First-principles data

We ran DFT (PBEsol) on the band of the N-H stretch of NH bonded to Al and Hf (one mode per cell) at the reacting site after the step N-H* + N-Hf(NH2)3* → (N)2Hf(NH2)2* + NH3 (earlier: HfCl4 binds at N-H and loses Cl as HCl, then NH3 replaces the grafted group's Cl with NH2, releasing HCl (three times)) on AlN(10-10), with one NH2 on each top Al and one H on each top N (0.9 nm² cell) (remark: not checked against measurements; the product may have lower forms; rough, from few k-points) and found that its IR intensity per cell summed over both in-plane directions is 0.0 km/mol.
We ran r2SCAN+rVV10 on a gain peak (mostly the O-H stretch of hydrogen-bonded OH bonded to Si) in the infrared difference spectrum (after less before, reacting groups only, field normal to the surface, 20 cm-1 line width) of the step O-H* + O-Ru(C5H5)* → (O)2Ru* + CpH (earlier: RuCp2 binds at O-H and loses Cp as CpH) on a-SiO₂ surface at a coverage of 4.1 OH/nm² (cell area 1.5 nm²) (remark: not checked against measurements; one small patch, and a learned potential made the glass; the product may have lower forms) and found that its gain in integrated IR intensity per cell, taken as that of one line of matching height is 2.0 km/mol.